First-principles data

crystal & symmetry & theory & shear elastic modulus [GPa] & modulus of elasticity in tension [GPa] & transverse contraction ratio & crystal density [g cm⁻³] & K [GPa] & universal anisotropy index (5G_V/G$_{R}$ + K$_{V}$/K$_{R}$ − 6) \\
\hline
CrSnO$_{2}$ & No. 194 & r2SCAN+U & 66.0 & 173 & 0.31 & 6.33 & 149 & 1.6 \\